Within r2SCAN meta-GGA, PdCu5Ge2 (Pbam) is found to have an imaginary part of the interband dielectric function at 0.5 eV of 84, an imaginary part of the interband dielectric function at 0.75 eV of 43, an imaginary part of the interband dielectric function at 1 eV of 33, an imaginary part of the interband dielectric function at 1.25 eV of 26, an imaginary part of the interband dielectric function at 1.5 eV of 15 and an imaginary part of the interband dielectric function at 2 eV of 7.7. Within r2SCAN meta-GGA, orthorhombic Y2RhPt (Amm2, no. 38) is found to have an imaginary part of the interband dielectric function at 0.5 eV of 35, an imaginary part of the interband dielectric function at 0.75 eV of 22, an imaginary part of the interband dielectric function at 1 eV of 20, an imaginary part of the interband dielectric function at 1.25 eV of 27, an imaginary part of the interband dielectric function at 1.5 eV of 27 and an imaginary part of the interband dielectric function at 2 eV of 22. rhombohedral La2Ir3Al (R-3m, no. 166) was studied in r2SCAN meta-GGA, where its imaginary part of the interband dielectric function at 3 eV equals 20 and its imaginary part of the interband dielectric function at 5 eV equals 9.0. Within r2SCAN meta-GGA, orthorhombic LaMgGe2 (Pnma, no. 62) is found to have an imaginary part of the interband dielectric function at 0.5 eV of 46, an imaginary part of the interband dielectric function at 0.75 eV of 42, an imaginary part of the interband dielectric function at 1 eV of 33, an imaginary part of the interband dielectric function at 1.25 eV of 19, an imaginary part of the interband dielectric function at 1.5 eV of 18 and an imaginary part of the interband dielectric function at 2 eV of 17. La3Pt7Au2 (R-3m) was studied in r2SCAN meta-GGA, where its imaginary part of the interband dielectric function at 3 eV equals 14 and its imaginary part of the interband dielectric function at 5 eV equals 8.4. Within r2SCAN meta-GGA, monoclinic Pt8Si2B (C2/m, no. 12) is found to have an imaginary part of the interband dielectric function at 0.5 eV of 119, an imaginary part of the interband dielectric function at 0.75 eV of 52, an imaginary part of the interband dielectric function at 1 eV of 26, an imaginary part of the interband dielectric function at 1.25 eV of 19, an imaginary part of the interband dielectric function at 1.5 eV of 16 and an imaginary part of the interband dielectric function at 2 eV of 22. monoclinic YZr5N4 (C2/m, no. 12) was studied in r2SCAN meta-GGA, where its imaginary part of the interband dielectric function at 0.5 eV equals 35, its imaginary part of the interband dielectric function at 0.75 eV equals 27, its imaginary part of the interband dielectric function at 1 eV equals 26, its imaginary part of the interband dielectric function at 1.25 eV equals 23, its imaginary part of the interband dielectric function at 1.5 eV equals 22 and its imaginary part of the interband dielectric function at 2 eV equals 18. Within r2SCAN meta-GGA, Y4Ga2Si5 (P2/m) is found to have an imaginary part of the interband dielectric function at 3 eV of 16 and an imaginary part of the interband dielectric function at 5 eV of 8.9. orthorhombic Sr3In2Si2 (Immm, no. 71) was studied in r2SCAN meta-GGA, where its imaginary part of the interband dielectric function at 3 eV equals 14 and its imaginary part of the interband dielectric function at 5 eV equals 5.6. Within r2SCAN meta-GGA, Ca2Rh5AlB2 (P4/mbm) is found to have an imaginary part of the interband dielectric function at 3 eV of 11 and an imaginary part of the interband dielectric function at 5 eV of 6.7. Within r2SCAN meta-GGA, tetragonal Ta5GaGe2 (I4/mcm, no. 140) is found to have an imaginary part of the interband dielectric function at 3 eV of 17 and an imaginary part of the interband dielectric function at 5 eV of 12. Within r2SCAN meta-GGA, tetragonal ordered CoGa0.5Al0.5 (P4/mmm, no. 123) is found to have an imaginary part of the interband dielectric function at 3 eV of 8.6 and an imaginary part of the interband dielectric function at 5 eV of 9.3. Within r2SCAN meta-GGA, Sr2Rh4ZnSb3 (P-4m2) is found to have an imaginary part of the interband dielectric function at 0.5 eV of 55, an imaginary part of the interband dielectric function at 0.75 eV of 36, an imaginary part of the interband dielectric function at 1 eV of 29, an imaginary part of the interband dielectric function at 1.25 eV of 23, an imaginary part of the interband dielectric function at 1.5 eV of 18 and an imaginary part of the interband dielectric function at 2 eV of 16. Within r2SCAN meta-GGA, tetragonal TiTaRh6 (P4/mmm, no. 123) is found to have an imaginary part of the interband dielectric function at 3 eV of 41 and an imaginary part of the interband dielectric function at 5 eV of 8.2. Within r2SCAN meta-GGA, tetragonal Nb8Zn (I4/mmm, no. 139) is found to have an imaginary part of the interband dielectric function at 0.5 eV of 121, an imaginary part of the interband dielectric function at 0.75 eV of 77, an imaginary part of the interband dielectric function at 1 eV of 59, an imaginary part of the interband dielectric function at 1.25 eV of 52, an imaginary part of the interband dielectric function at 1.5 eV of 38 and an imaginary part of the interband dielectric function at 2 eV of 25. trigonal Pa2H2SeS (P-3m1, no. 164) was studied in r2SCAN meta-GGA, where its imaginary part of the interband dielectric function at 3 eV equals 3.9 and its imaginary part of the interband dielectric function at 5 eV equals 9.0. Within r2SCAN meta-GGA, Sc3MgCu8 (P3m1) is found to have an imaginary part of the interband dielectric function at 0.5 eV of 112, an imaginary part of the interband dielectric function at 0.75 eV of 62, an imaginary part of the interband dielectric function at 1 eV of 46, an imaginary part of the interband dielectric function at 1.25 eV of 27, an imaginary part of the interband dielectric function at 1.5 eV of 20 and an imaginary part of the interband dielectric function at 2 eV of 14. Within r2SCAN meta-GGA, hexagonal Y2CuAl3 (P63/mmc, no. 194) is found to have an imaginary part of the interband dielectric function at 0.5 eV of 72, an imaginary part of the interband dielectric function at 0.75 eV of 57, an imaginary part of the interband dielectric function at 1 eV of 29, an imaginary part of the interband dielectric function at 1.25 eV of 17, an imaginary part of the interband dielectric function at 1.5 eV of 20 and an imaginary part of the interband dielectric function at 2 eV of 19. Within r2SCAN meta-GGA, monoclinic NiAsTe (P21/c, no. 14) is found to have an imaginary part of the interband dielectric function at 0.5 eV of 43, an imaginary part of the interband dielectric function at 0.75 eV of 25, an imaginary part of the interband dielectric function at 1 eV of 25, an imaginary part of the interband dielectric function at 1.25 eV of 24, an imaginary part of the interband dielectric function at 1.5 eV of 24 and an imaginary part of the interband dielectric function at 2 eV of 26. tetragonal PtCu15Zn4 (P4/mmm, no. 123) was studied in r2SCAN meta-GGA, where its imaginary part of the interband dielectric function at 3 eV equals 6.8 and its imaginary part of the interband dielectric function at 5 eV equals 6.3. Within r2SCAN meta-GGA, orthorhombic Mg2Rh3Sn (Cmmm, no. 65) is found to have an imaginary part of the interband dielectric function at 3 eV of 9.6 and an imaginary part of the interband dielectric function at 5 eV of 8.1. orthorhombic HfZn3 (Cmcm, no. 63) was studied in r2SCAN meta-GGA, where its imaginary part of the interband dielectric function at 0.5 eV equals 39, its imaginary part of the interband dielectric function at 0.75 eV equals 28, its imaginary part of the interband dielectric function at 1 eV equals 26, its imaginary part of the interband dielectric function at 1.25 eV equals 28, its imaginary part of the interband dielectric function at 1.5 eV equals 24 and its imaginary part of the interband dielectric function at 2 eV equals 21. cubic Sc2AuGa (Fm-3m, no. 225) was studied in r2SCAN meta-GGA, where its imaginary part of the interband dielectric function at 0.5 eV equals 38, its imaginary part of the interband dielectric function at 0.75 eV equals 14, its imaginary part of the interband dielectric function at 1 eV equals 18, its imaginary part of the interband dielectric function at 1.25 eV equals 14, its imaginary part of the interband dielectric function at 1.5 eV equals 12 and its imaginary part of the interband dielectric function at 2 eV equals 12. Within r2SCAN meta-GGA, orthorhombic Ba4PdPt3 (Pmm2, no. 25) is found to have an imaginary part of the interband dielectric function at 0.5 eV of 26, an imaginary part of the interband dielectric function at 0.75 eV of 17, an imaginary part of the interband dielectric function at 1 eV of 16, an imaginary part of the interband dielectric function at 1.25 eV of 18, an imaginary part of the interband dielectric function at 1.5 eV of 16 and an imaginary part of the interband dielectric function at 2 eV of 12. Within r2SCAN meta-GGA, Mg2RhAu5 (Pbam) is found to have an imaginary part of the interband dielectric function at 3 eV of 11 and an imaginary part of the interband dielectric function at 5 eV of 5.3. Within r2SCAN meta-GGA, tetragonal La6Sn3N2 (I4/mmm, no. 139) is found to have an imaginary part of the interband dielectric function at 0.5 eV of 26, an imaginary part of the interband dielectric function at 0.75 eV of 16, an imaginary part of the interband dielectric function at 1 eV of 15, an imaginary part of the interband dielectric function at 1.25 eV of 14, an imaginary part of the interband dielectric function at 1.5 eV of 12 and an imaginary part of the interband dielectric function at 2 eV of 12. Within r2SCAN meta-GGA, tetragonal Ti4NiRh (P4/mmm, no. 123) is found to have an imaginary part of the interband dielectric function at 0.5 eV of 54, an imaginary part of the interband dielectric function at 0.75 eV of 55, an imaginary part of the interband dielectric function at 1 eV of 39, an imaginary part of the interband dielectric function at 1.25 eV of 36, an imaginary part of the interband dielectric function at 1.5 eV of 35 and an imaginary part of the interband dielectric function at 2 eV of 31. tetragonal Ca6MgAg (I4/mmm, no. 139) was studied in r2SCAN meta-GGA, where its imaginary part of the interband dielectric function at 3 eV equals 2.8 and its imaginary part of the interband dielectric function at 5 eV equals 2.8. Within r2SCAN+rVV10, orthorhombic BaAlBi2 (Cmcm, no. 63) is found to have an imaginary part of the interband dielectric function at 3 eV of 15 and an imaginary part of the interband dielectric function at 5 eV of 6.8. Within r2SCAN meta-GGA, rhombohedral Mg4Pd2PtAg (R-3m, no. 166) is found to have an imaginary part of the interband dielectric function at 0.5 eV of 117, an imaginary part of the interband dielectric function at 0.75 eV of 36, an imaginary part of the interband dielectric function at 1 eV of 15, an imaginary part of the interband dielectric function at 1.25 eV of 8.2, an imaginary part of the interband dielectric function at 1.5 eV of 5.5 and an imaginary part of the interband dielectric function at 2 eV of 6.1. Within r2SCAN meta-GGA, cubic Mn3Ni9Ga3Al (Pm-3m, no. 221) is found to have an imaginary part of the interband dielectric function at 0.5 eV of 31, an imaginary part of the interband dielectric function at 0.75 eV of 18, an imaginary part of the interband dielectric function at 1 eV of 11, an imaginary part of the interband dielectric function at 1.25 eV of 8.6, an imaginary part of the interband dielectric function at 1.5 eV of 13 and an imaginary part of the interband dielectric function at 2 eV of 16. tetragonal Y5AgZn2 (I4/mcm, no. 140) was studied in r2SCAN meta-GGA, where its imaginary part of the interband dielectric function at 0.5 eV equals 85, its imaginary part of the interband dielectric function at 0.75 eV equals 51, its imaginary part of the interband dielectric function at 1 eV equals 47, its imaginary part of the interband dielectric function at 1.25 eV equals 38, its imaginary part of the interband dielectric function at 1.5 eV equals 23 and its imaginary part of the interband dielectric function at 2 eV equals 11.